3R-MoSe₂ (space group R3m), +1.5% biaxial strain in the (0001) plane by GFN1-xTB (tight binding) (remark: doubtful: it relaxed to a cell whose proportions differ from the given one's by over 8%) => hole conductivity effective mass (directional harmonic mean) 1.049 mₑ, E_strain 4.350 meV atom⁻¹, mean in-plane stress (negative in compression) 2.242 GPa [experiment: MoSe2 (phase not stated): hole mass = 0.75 m_e (monolayer, spin-resolved, heavier of two spin-split valence bands)]
cesium lutetium bromide Cs₃LuBr₆ (space group Fm3̄m), at 0.5 GPa by RPBE (remark: doubtful) => hole conductivity effective mass (directional harmonic mean) 2.696 mₑ
tetragonal ZnF₂, +1.6% uniaxial strain along [100] by LDA (VWN) (remark: doubtful) => hole conductivity effective mass (directional harmonic mean) 3.071 mₑ
buetschliite (CaK₂C₂O₆), +4.5% uniaxial strain along [1-100] by vdW-DF-cx => hole conductivity effective mass (directional harmonic mean) 2.444 mₑ
LaYNb2O8 (space group C2), +3.38% shear strain between [001] and [010] by optB88-vdW (remark: doubtful) => hole conductivity effective mass (directional harmonic mean) 1.775 mₑ
Ga2Al2SnO8 (space group C2/m), +2% biaxial strain in the (100) plane, other dimensions held by DFT-r2SCAN (remark: doubtful) => hole conductivity effective mass (directional harmonic mean) 3.210 mₑ, E_strain 12.88 meV atom⁻¹
ZnCsAs₃O₆ (space group R3) by DFT (LDA) (remark: doubtful) => hole conductivity effective mass (directional harmonic mean) 1.311 mₑ
ordered Ge₀.₂₅Sn₀.₇₅O₂ (space group P4̄m2) by DFT-PBEsol => hole conductivity effective mass (directional harmonic mean) 2.545 mₑ